First-principles data

near-interface V_C for SiO$_2$ on polar-face 4H-SiC (model 3), distance 5.8 Å into the 4H-SiC layer from interface 2, 4H-SiC C-face (000$\bar{1}$) / SiO$_2$, site with 4 bonds to Si / hybrid DFT (HSE06) (remark: one site in one model) / net spin moment, q = -2: 0.00 Bohr magnetons / minimum silicon–silicon separation across the vacancy in the -2 charge state: 2.43 Å